B3LYP-D4/C-PCM gives the second transition state in the aqueous cleavage of the Ge-F bond of Ge(OH)3-F by HF2⁻ (3 further explicit waters, etchant at 1 mol/L, associative path; at this point: Ge-F breaks and H transfer) a Ge(central)–F(leaving) bond length of 2.473 Å and a magnitude of the imaginary vibrational frequency of 59 cm⁻¹.